Computed values

[r2SCAN+rVV10//rev-vdW-DF2] an adlayer of atomic Ni on Al-terminated Ni2Al3(10-11), 1.21 nm² cell (remark: not checked against measurements): mean formation energy per adsorbate (4.1 per nm², against Ni(s)) = -0.04 eV, mean formation energy per adsorbate (6.6 per nm², against Ni(s)) = -0.01 eV, mean formation energy per adsorbate (8.3 per nm², against Ni(s)) = -0.02 eV
[r2SCAN+rVV10//rev-vdW-DF2] an adlayer of NH2 on Al-terminated NiAl(100), 1.0 nm² cell (remark: not checked against measurements; at best metastable in rev-vdW-DF2; a forced packing, past saturation): mean formation energy per adsorbate (14.1 per nm², against NH3(g) and H2(g)) = -0.74 eV